DFT results

Formula, System, Theory, Remark, Electronic energy of the entrance-channel complex relative to the separated-reactant asymptote [kJ mol⁻¹], ΔE_elec of TS1 (B-O formation) vs. separated reactants [kJ mol⁻¹], Electronic energy of the intermediate adduct with respect to the isolated reactants [kJ mol⁻¹], TS2 electronic energy referenced to the free reactants (B-O bond-breaking step involving 3 H transfers) [kJ mol⁻¹], Electronic energy of the exit-channel complex relative to the separated-reactant asymptote [kJ mol⁻¹]
"aqueous-phase B–O bond scission by H2O, assisted by HF, in the B(OH)2–OSi(OH)3 cluster model of borosilicate glass", "associative attack at 1 molar etchant, with 3 more water molecules included explicitly", ωB97M-V/SMD//B3LYP-D4, this method missed its lab check, -47.9, -23.0, -34.3, -0.1, -47.1